Simulation summary

Compound  Symmetry  Case  Functional  Remark  Result  measured
SrSe3  P4/n  temperature: 300  r2SCAN+rVV10  -  LTC in the direction of easiest heat flow at room temperature from the phonon Boltzmann equation at the r2SCAN level 1.12 W m-1 K-1; κ_L (avg., isotopically pure, 300 K, r2SCAN-BTE) 0.91 W m-1 K-1; Γ_4ph/Γ_total of heat-carrying phonons at room temperature (r2SCAN, BTE) 8.7 %; Λ at κ_cum/κ_L = 0.5 (r2SCAN phonon BTE, 300 K) 10.4 nm; κ_ph,a (300 K, r2SCAN BTE) 0.80 W m-1 K-1; b-axis κ_l at room temperature obtained by solving the BTE with the r²SCAN functional 0.80 W m-1 K-1  -
Rb8Ta6O19  I4/m  temperature: 300  r2SCAN meta-GGA  -  LTC in the direction of easiest heat flow at room temperature from the phonon Boltzmann equation at the r2SCAN level 0.62 W m-1 K-1; κ_L (avg., isotopically pure, 300 K, r2SCAN-BTE) 0.59 W m-1 K-1; Γ_4ph/Γ_total of heat-carrying phonons at room temperature (r2SCAN, BTE) 17.0 %; Λ at κ_cum/κ_L = 0.5 (r2SCAN phonon BTE, 300 K) 8.5 nm; κ_ph,a (300 K, r2SCAN BTE) 0.57 W m-1 K-1; b-axis κ_l at room temperature obtained by solving the BTE with the r²SCAN functional 0.57 W m-1 K-1  -
AgCuAl2S4  I-42m  -  r2SCAN meta-GGA  -  LTC in the direction of easiest heat flow at room temperature from the phonon Boltzmann equation at the r2SCAN level 4.16 W m-1 K-1  -
GaAlO3  Pna21  -  r2SCAN meta-GGA  -  LTC in the direction of easiest heat flow at room temperature from the phonon Boltzmann equation at the r2SCAN level 4.85 W m-1 K-1  -
LaNdZr2O7  Imma  temperature: 300  r2SCAN meta-GGA  -  LTC in the direction of easiest heat flow at room temperature from the phonon Boltzmann equation at the r2SCAN level 1.45 W m-1 K-1; κ_L (avg., isotopically pure, 300 K, r2SCAN-BTE) 1.36 W m-1 K-1; Γ_4ph/Γ_total of heat-carrying phonons at room temperature (r2SCAN, BTE) 21.6 %; Λ at κ_cum/κ_L = 0.5 (r2SCAN phonon BTE, 300 K) 2.2 nm; κ_ph,a (300 K, r2SCAN BTE) 1.30 W m-1 K-1; b-axis κ_l at room temperature obtained by solving the BTE with the r²SCAN functional 1.45 W m-1 K-1  -
MgZnO2  P-4m2  temperature: 300  r2SCAN meta-GGA  -  LTC in the direction of easiest heat flow at room temperature from the phonon Boltzmann equation at the r2SCAN level 47.18 W m-1 K-1; κ_L (avg., isotopically pure, 300 K, r2SCAN-BTE) 46.48 W m-1 K-1; Γ_4ph/Γ_total of heat-carrying phonons at room temperature (r2SCAN, BTE) 5.7 %; Λ at κ_cum/κ_L = 0.5 (r2SCAN phonon BTE, 300 K) 90.6 nm; κ_ph,a (300 K, r2SCAN BTE) 47.18 W m-1 K-1; b-axis κ_l at room temperature obtained by solving the BTE with the r²SCAN functional 47.18 W m-1 K-1  -
Ru2ZrSn  Fm-3m  temperature: 300  r2SCAN meta-GGA  without scattering by electrons  LTC in the direction of easiest heat flow at room temperature from the phonon Boltzmann equation at the r2SCAN level 26.97 W m-1 K-1; κ_L (avg., isotopically pure, 300 K, r2SCAN-BTE) 37.19 W m-1 K-1; κ_ph,a (300 K, r2SCAN BTE) 26.97 W m-1 K-1; b-axis κ_l at room temperature obtained by solving the BTE with the r²SCAN functional 26.97 W m-1 K-1; κ_ph ∥ c (300 K, BTE, r2SCAN) 26.97 W m-1 K-1  -
Pb4Sn2VSbO13  P21  temperature: 300  r2SCAN meta-GGA  -  LTC in the direction of easiest heat flow at room temperature from the phonon Boltzmann equation at the r2SCAN level 1.35 W m-1 K-1; κ_L (avg., isotopically pure, 300 K, r2SCAN-BTE) 1.15 W m-1 K-1; Γ_4ph/Γ_total of heat-carrying phonons at room temperature (r2SCAN, BTE) 15.9 %; Λ at κ_cum/κ_L = 0.5 (r2SCAN phonon BTE, 300 K) 5.0 nm; κ_ph,a (300 K, r2SCAN BTE) 0.99 W m-1 K-1; b-axis κ_l at room temperature obtained by solving the BTE with the r²SCAN functional 1.35 W m-1 K-1  -
Ba3Al2Bi4  C2/c  temperature: 300  r2SCAN meta-GGA  -  LTC in the direction of easiest heat flow at room temperature from the phonon Boltzmann equation at the r2SCAN level 0.82 W m-1 K-1; κ_L (avg., isotopically pure, 300 K, r2SCAN-BTE) 0.64 W m-1 K-1; Γ_4ph/Γ_total of heat-carrying phonons at room temperature (r2SCAN, BTE) 14.1 %; Λ at κ_cum/κ_L = 0.5 (r2SCAN phonon BTE, 300 K) 11.0 nm; κ_ph,a (300 K, r2SCAN BTE) 0.58 W m-1 K-1; b-axis κ_l at room temperature obtained by solving the BTE with the r²SCAN functional 0.82 W m-1 K-1  -
CsDySiS4  P212121  temperature: 300  r2SCAN+rVV10  -  LTC in the direction of easiest heat flow at room temperature from the phonon Boltzmann equation at the r2SCAN level 1.53 W m-1 K-1; κ_L (avg., isotopically pure, 300 K, r2SCAN-BTE) 1.03 W m-1 K-1; Γ_4ph/Γ_total of heat-carrying phonons at room temperature (r2SCAN, BTE) 13.0 %; Λ at κ_cum/κ_L = 0.5 (r2SCAN phonon BTE, 300 K) 13.2 nm; κ_ph,a (300 K, r2SCAN BTE) 0.52 W m-1 K-1; b-axis κ_l at room temperature obtained by solving the BTE with the r²SCAN functional 1.53 W m-1 K-1  -
PtSbAs  P213  temperature: 300  r2SCAN meta-GGA  -  LTC in the direction of easiest heat flow at room temperature from the phonon Boltzmann equation at the r2SCAN level 17.99 W m-1 K-1; κ_L (avg., isotopically pure, 300 K, r2SCAN-BTE) 18.13 W m-1 K-1; Γ_4ph/Γ_total of heat-carrying phonons at room temperature (r2SCAN, BTE) 2.7 %; Λ at κ_cum/κ_L = 0.5 (r2SCAN phonon BTE, 300 K) 140.7 nm; κ_ph,a (300 K, r2SCAN BTE) 17.99 W m-1 K-1; b-axis κ_l at room temperature obtained by solving the BTE with the r²SCAN functional 17.99 W m-1 K-1  -
Cs4NiPdSbP3  Amm2  temperature: 300  r2SCAN meta-GGA  -  LTC in the direction of easiest heat flow at room temperature from the phonon Boltzmann equation at the r2SCAN level 0.34 W m-1 K-1; κ_L (avg., isotopically pure, 300 K, r2SCAN-BTE) 0.28 W m-1 K-1; Γ_4ph/Γ_total of heat-carrying phonons at room temperature (r2SCAN, BTE) 18.8 %; Λ at κ_cum/κ_L = 0.5 (r2SCAN phonon BTE, 300 K) 4.8 nm; κ_ph,a (300 K, r2SCAN BTE) 0.33 W m-1 K-1; b-axis κ_l at room temperature obtained by solving the BTE with the r²SCAN functional 0.34 W m-1 K-1  -
KBaSnNbO6  F-43m  temperature: 300  r2SCAN meta-GGA  -  LTC in the direction of easiest heat flow at room temperature from the phonon Boltzmann equation at the r2SCAN level 9.04 W m-1 K-1; κ_L (avg., isotopically pure, 300 K, r2SCAN-BTE) 9.15 W m-1 K-1; Γ_4ph/Γ_total of heat-carrying phonons at room temperature (r2SCAN, BTE) 8.0 %; Λ at κ_cum/κ_L = 0.5 (r2SCAN phonon BTE, 300 K) 22.1 nm; κ_ph,a (300 K, r2SCAN BTE) 9.04 W m-1 K-1; b-axis κ_l at room temperature obtained by solving the BTE with the r²SCAN functional 9.04 W m-1 K-1  -
Te8S  C2  temperature: 300  r2SCAN+rVV10  -  LTC in the direction of easiest heat flow at room temperature from the phonon Boltzmann equation at the r2SCAN level 1.50 W m-1 K-1; κ_L (avg., isotopically pure, 300 K, r2SCAN-BTE) 1.12 W m-1 K-1; Γ_4ph/Γ_total of heat-carrying phonons at room temperature (r2SCAN, BTE) 7.6 %; Λ at κ_cum/κ_L = 0.5 (r2SCAN phonon BTE, 300 K) 20.0 nm; κ_ph,a (300 K, r2SCAN BTE) 1.00 W m-1 K-1; b-axis κ_l at room temperature obtained by solving the BTE with the r²SCAN functional 0.83 W m-1 K-1  -
Mg2SiO4  Fd-3m  temperature: 300  r2SCAN meta-GGA  -  LTC in the direction of easiest heat flow at room temperature from the phonon Boltzmann equation at the r2SCAN level 33.34 W m-1 K-1; κ_L (avg., isotopically pure, 300 K, r2SCAN-BTE) 34.60 W m-1 K-1; Γ_4ph/Γ_total of heat-carrying phonons at room temperature (r2SCAN, BTE) 3.5 %; Λ at κ_cum/κ_L = 0.5 (r2SCAN phonon BTE, 300 K) 61.7 nm; κ_ph,a (300 K, r2SCAN BTE) 33.34 W m-1 K-1; b-axis κ_l at room temperature obtained by solving the BTE with the r²SCAN functional 33.34 W m-1 K-1  Mg2SiO4 (forsterite, Pnma): thermal conductivity 5.06 W/(m K) (293 K)
HgCdTe2  P3m1  -  r2SCAN meta-GGA  -  LTC in the direction of easiest heat flow at room temperature from the phonon Boltzmann equation at the r2SCAN level 1.19 W m-1 K-1; κ_L (avg., isotopically pure, 300 K, r2SCAN-BTE) 1.16 W m-1 K-1; Γ_4ph/Γ_total of heat-carrying phonons at room temperature (r2SCAN, BTE) 41.0 %; Λ at κ_cum/κ_L = 0.5 (r2SCAN phonon BTE, 300 K) 21.8 nm; κ_ph,a (300 K, r2SCAN BTE) 1.19 W m-1 K-1; b-axis κ_l at room temperature obtained by solving the BTE with the r²SCAN functional 1.19 W m-1 K-1  -